With r2SCAN+rVV10, we obtain for Si₂H₂Cl₄ in No. 14 a theoretical band gap of 4.96 eV.